At the GGA-PBEsol level, the band of the skeletal bend at CH bonded to two C and Hf (the lower in wavenumber of 2 such; 2 modes per cell) at the reacting site after the step O-Hf(C5H5)(NMe2)2* → O-HfH(C5H5)(NMe2)* + MeN=CH2 (earlier: HfCp(NMe2)3 binds at O-H and loses NMe2 as HNMe2) on alpha-cristobalite SiO₂ (101) surface carrying 4.9 × 10¹⁴ single silanols/cm² (1.6 nm² supercell) (remark: not checked against measurements; the product may have lower forms; rough, from few k-points) shows an infrared intensity (per cell, summed over both in-plane directions) of 6.2 km/mol. At the r²SCAN+rVV10 level, the band of the Si-H stretch of SiH bonded to three Si (5 modes per cell) at the reacting site before the step Si-H* + Hf(NEtMe)4 → Si-Hf(NEtMe)3* + HNEtMe on H/Si(111) at 1 ML coverage (one H atop each surface Si) (1.2 nm² supercell) (remark: not checked against measurements; this method's intensities are noisy on Si and Ge, and weak ones by twofold or more) shows an infrared intensity (per cell, field normal to the surface) of 77 km/mol. According to rev-vdW-DF2, the band of the bend of OH bonded to three Al (the higher in wavenumber of 2 such; 5 modes per cell) on hydroxylated α-Al₂O₃(11̄02) surface with 4.1 terminal and 4.1 bridging OH groups per nm² (1.2 nm² supercell) (remark: not checked against measurements) has an infrared intensity (per cell, field normal to the surface) of 4.7 km/mol. At the r²SCAN+rVV10 level, the band of the symmetric N-H stretch of weakly hydrogen-bonded NH2 bonded to Si (one mode per cell) at the reacting site after the step N-H* + SiMe2(NMe2)2 → N-SiMe(NMe2)2* + CH4 on β-Si₃N₄(0001) surface terminated with 6.0 NH₂ and 6.0 NH per nm² (1.5 nm² supercell) (remark: not checked against measurements; the product may have lower forms) shows an infrared intensity (per cell, field normal to the surface) of 22 km/mol. According to GGA-PBEsol, the band of the symmetric Hf-Cl stretch of Cl bonded to Hf (one mode per cell) at the reacting site after the step Ge-H* + HfCl4 → Ge-HfCl3* + HCl on H-terminated Ge(100)-(2×1) (one H per dimer atom) (1.3 nm² supercell) (remark: not checked against measurements; the product may have lower forms; rough, from few k-points) has an infrared intensity (per cell, summed over both in-plane directions) of 14 km/mol. At the rev-vdW-DF2 level, the band of the bend of OH bonded to two Hf (the lower in wavenumber of 2 such; 3 modes per cell) on hydroxylated (1̄11) face of monoclinic-phase HfO₂ with singly coordinated OH at 2.3 nm⁻² and bridging OH at 2.3 nm⁻² (1.3 nm² supercell) (remark: not checked against measurements) shows an infrared intensity (per cell, field normal to the surface) of 93 km/mol. At the r²SCAN+rVV10 level, the band of the Hf-Cl stretch of Cl bonded to Hf (one mode per cell) at the reacting site after the step N-H* + HfCl4 → N-HfCl3* + HCl on AlN(101̄0) with 1 ML NH₂ atop surface Al and 1 ML H atop surface N (one per site) (0.9 nm² supercell) (remark: not checked against measurements; noisy force constants; the product may have lower forms; less sure, as it couples to atoms that were held) shows an infrared intensity (per cell, field normal to the surface) of 28 km/mol. According to r²SCAN+rVV10, the band of the O-H stretch of OH bonded to Hf and Zr (one mode per cell) at the reacting site after the step O-H* + HfCl4 → O-HfCl3* + HCl on hydroxylated monoclinic ZrO2(-111), with 4.5 bridging OH per nm² (1.3 nm² cell) (remark: not checked against measurements; the product may have lower forms) has an infrared intensity (per cell, field normal to the surface) of 2.2 km/mol. At the GGA-PBEsol level, the band of the skeletal bend at N bonded to two C and two Ru (mixed with the antisymmetric Ru-N stretch of N bonded to two C and two Ru; skeletal bend at Ru bonded to N and 9 Ru; the 2nd highest in wavenumber of 3 such; one mode per cell) at the reacting site before the step NMe2* + H* → HNMe2 (earlier: HNMe2 dissociates at a bond to H) on clean (0001) surface of ruthenium (1.0 nm² supercell) (remark: not checked against measurements) shows an infrared intensity (per cell, field normal to the surface) of 0.0 km/mol. At the GGA-PBEsol level, the band of the symmetric Si-C stretch of CH3 bonded to Si (one mode per cell) at the reacting site after the step Si-H* + SiMe3(NMe2) → Si-SiMe3* + HNMe2 on hydrogen-covered (100) face of Si₀.₅Ge₀.₅ (2×1 phase, one H bound to each dimer atom) (1.2 nm² supercell) (remark: not checked against measurements; one random arrangement of the alloy; the product may have lower forms; rough, from few k-points) shows an infrared intensity (per cell, summed over both in-plane directions) of 6.7 km/mol.